Calculated properties

1. triclinic DyPSe3S [P-1, no. 2], electron self-trapping: r2SCAN+rVV10 (remark: no self-trapped carrier was found) EST 0.00 eV
2. MgZn3Se4 [P-43m], self-trapped electron: r2SCAN (remark: no self-trapped carrier was found) EST 0.00 eV
3. monoclinic Li2In2SiSe6 [Cc, no. 9], hole self-trapping: r2SCAN+rVV10 EST 0.08 eV, level position above the VBM 0.62 eV, lattice distortion energy 0.54 eV
4. rhombohedral BiScTe3 [R3m, no. 160], hole self-trapping: r2SCAN+rVV10 (remark: no self-trapped carrier was found) EST 0.00 eV